compound & symmetry & case & theory & result \\
\hline
NaCuO2 & C2/m & - & DFT (r2SCAN) & constant-volume specific heat (Cv, 298 K) 0.653 J/g·K \\
beta-K2SO4-type Cs2SeO4 & Pnma & - & DFT (r2SCAN) & constant-volume specific heat (Cv, 298 K) 0.343 J/g·K \\
Cu$_3$AsSe$_2$S$_2$ & C2 & at 300 K & DFT (r2SCAN) & frequency below which phonons contribute 50% of κ$_L$ in 100 nm grains 45 cm-1; frequency below which phonons contribute 90% of κ$_L$ in 100 nm grains 92 cm-1 \\
Ga5As2PS3 & Pmm2 & holes & r2SCAN + SOC & (PF/τ)_max (300 K, abs(S) ≥ 100 μV/K) 8.6 ×10¹⁰ W/(m K² s) \\
MgH4C4O6 & I222 & - & DFT (r2SCAN) & C44 29.9 GPa; C55 30.0 GPa; C66 34.6 GPa \\
chalcopyrite ZnGeSb$_2$ & - & at 600 K & r2SCAN+rVV10 & lattice contribution to the thermal conductivity 7.3 W/m·K; lattice thermal conductivity κ$_{pure}$ of isotopically pure material 7.4 W/m·K; κ$_{ph}$ with boundary scattering for 100 nm grains 3.7 W/m·K; lattice thermal diffusivity α$_L$ 5.0 mm²/s; volumetric heat capacity at constant volume 1.46 MJ/(m³ K); heat-capacity-weighted anharmonic linewidth-to-frequency ratio in percent 1.6 \\
Bi$_6$FeNb$_3$O$_{18}$ & P1 & - & r2SCAN+U and HSE06 & largest thickness-shear coupling k² 37.2 %; largest thin-film piezoelectric coefficient e$_{31}$,f 2.94 C/m²; largest piezoelectric energy harvesting (PEH) figure of merit 14.3 GPa \\
Ag$_2$ZnSiS$_4$ & Pc & at 300 K & DFT (r2SCAN) & median MFP of heat-carrying phonons 16 nm; thermal-conductivity-weighted median phonon group velocity 1.7 km/s; τ$_{median}$ of heat-conducting phonons 10 ps \\